DFT results

bare Al(111) substrate, ordered monolayer of the thiol C10H5F17S (R-SH → RS* + ½ H2, R = 1H,1H,2H,2H-perfluorodecyl), molecular coverage 3.63 nm⁻², 1 per periodic cell / optB88-vdW on rev-vdW-DF2 geometries (remark: not checked against measurements; a thicker slab binds a little more weakly) / reaction energy per molecule (from the uncoated surface and the gas, negative if favourable) -2.36 eV
bare Ir(111) substrate, ordered monolayer of the phosphonic acid C6H2F5O3P (R-PO(OH)2 → RPO3H* + ½ H2, R = pentafluorophenyl), molecular coverage 3.14 nm⁻², 2 per periodic cell / BEEF-vdW on rev-vdW-DF2 geometries (remark: not checked against measurements; a thicker slab probably binds a little more strongly) / reaction energy per molecule (from the uncoated surface and the gas, negative if favourable) -1.02 eV
clean wz-ZnO(10-10) surface, ordered monolayer of the carboxylic acid C9H18O2 (R-COOH → RCOO* + H*, R = octyl, H* on a surface anion), molecular coverage 3.98 nm⁻², 2 per periodic cell / BEEF-vdW on rev-vdW-DF2 geometries (remark: not checked against measurements) / reaction energy per molecule (from the uncoated surface and the gas, negative if favourable) -2.43 eV
bare (10-10) surface of AlN, ordered monolayer of the thiol C6H6S (R-SH → RS* + H*, R = phenyl, H* on a surface anion), molecular coverage 3.24 nm⁻², 1 per periodic cell / BEEF-vdW on rev-vdW-DF2 geometries (remark: not checked against measurements) / reaction energy per molecule (from the uncoated surface and the gas, negative if favourable) -3.03 eV
bare Pt(111) substrate, ordered monolayer of the sulfonic acid C18H38O3S (R-SO3H → RSO3* + ½ H2, R = octadecyl), molecular coverage 4.28 nm⁻², 2 per periodic cell / BEEF-vdW on rev-vdW-DF2 geometries (remark: not checked against measurements; includes a rearrangement of the surface) / reaction energy per molecule (from the uncoated surface and the gas, negative if favourable) -1.25 eV
bare (100) surface of MgO, ordered monolayer of the sulfonic acid C10H5F17O3S (R-SO3H → RSO3* + H*, R = 1H,1H,2H,2H-perfluorodecyl, H* on a surface anion), molecular coverage 2.84 nm⁻², 1 per periodic cell / BEEF-vdW on rev-vdW-DF2 geometries (remark: not checked against measurements) / reaction energy per molecule (from the uncoated surface and the gas, negative if favourable) -2.74 eV
bare Ta(110) substrate, ordered monolayer of the alcohol C18H38O (R-OH → RO* + ½ H2, R = octadecyl), molecular coverage 4.35 nm⁻², 1 per periodic cell / rev-vdW-DF2 (remark: not checked against measurements) / reaction energy per molecule (from the uncoated surface and the gas, negative if favourable) -3.60 eV / reaction energy per area (from the uncoated surface and the gas, negative if favourable) -15.6 eV/nm² / work function of the uncoated surface 5.04 eV
adsorbate-free rutile-type SnO2(110), ordered monolayer of the thiol C11H24S (R-SH → RS* + H*, R = undecyl, H* on a surface anion), molecular coverage 3.11 nm⁻², 2 per periodic cell / r2SCAN+rVV10 on rev-vdW-DF2 geometries (remark: not checked against measurements; sensitive to the slab's thickness) / reaction energy per molecule (from the uncoated surface and the gas, negative if favourable) -2.89 eV
bare Ag(111) substrate, ordered monolayer of the alkyne C12H5F17 (R-C≡CH → RCC* + ½ H2, R = 1H,1H,2H,2H-perfluorodecyl), molecular coverage 2.32 nm⁻², 1 per periodic cell / r2SCAN+rVV10 on rev-vdW-DF2 geometries (remark: not checked against measurements) / reaction energy per molecule (from the uncoated surface and the gas, negative if favourable) -0.98 eV / work function of the uncoated surface 4.52 eV
bare (110) surface of RuAl, ordered monolayer of the carboxylic acid C12H25NO2 (R-COOH → RCOO* + ½ H2, R = 11-aminoundecyl), molecular coverage 3.99 nm⁻², 1 per periodic cell / r2SCAN+rVV10 on rev-vdW-DF2 geometries (remark: not checked against measurements; r2SCAN+rVV10's magnetism here may be an artefact) / reaction energy per molecule (from the uncoated surface and the gas, negative if favourable) -2.35 eV / work function of the uncoated surface 4.80 eV
uncovered β-Ga2O3 (010) surface, ordered monolayer of the thiol C6H6S (R-SH → RS* + H*, R = phenyl, H* on a surface anion), molecular coverage 4.37 nm⁻², 3 per periodic cell / optB88-vdW on rev-vdW-DF2 geometries (remark: not checked against measurements; the uncoated surface has a lower, rebuilt form) / reaction energy per molecule (from the uncoated surface and the gas, negative if favourable) -2.35 eV
bare tetragonal SrTiO3(001), TiO2-ended, ordered monolayer of the thiol C10H5F17S (R-SH → RS* + H*, R = 1H,1H,2H,2H-perfluorodecyl, H* on a surface anion), molecular coverage 2.2 nm⁻², 2 per periodic cell / BEEF-vdW on rev-vdW-DF2 geometries (remark: not checked against measurements) / reaction energy per molecule (from the uncoated surface and the gas, negative if favourable) -1.63 eV